compound & symmetry & system & theory & result \\
\hline
Sr3CaO4 & Pm-3m & - & PBEsol & Voigt-Reuss-Hill Poisson ratio ν_VRH 0.234; longitudinal sound velocity vl (polycrystalline) 6.225 km/s; polycrystalline transverse sound velocity 3.670 km/s; Debye temperature from elastic constants 478.8 K \\
AsCu3 & Pm-3m, cubic & - & SevenNet-l3i5 (machine-learned potential) & polycrystalline shear modulus in the Voigt-Reuss-Hill approximation 9.76 GPa; Young's modulus (Voigt–Reuss–Hill average) 28.50 GPa; elastic stiffness constant C11 152.2 GPa; elastic stiffness constant C12 100.5 GPa; elastic stiffness constant C44 4.38 GPa; Voigt-Reuss-Hill Poisson ratio ν_VRH 0.460 \\
YAgSi & P63/mmc & - & PET-OMat-S (machine-learned potential) & cell volume per atom 20.7 Å³/atom \\
Ti2NbCo3 & Amm2, orthorhombic & under 5 GPa & PBEsol & magnetic moment per atom 0.40 Bohr magnetons per atom \\
K3SbO4 & P-43n & - & r2SCAN & calculated minimum direct energy gap 3.356 eV \\
Y2Fe2In & Cmmm, orthorhombic & - & PBEsol & bulk modulus K 88 GPa \\
In7Te10 & R32, rhombohedral & under 4.5 GPa & GW (G0W0@r2SCAN) & calculated energy band gap 1.64 eV \\
Ga2AsPO6 & R3m, rhombohedral & - & PBEsol & cell volume per atom 12.4 Å³/atom \\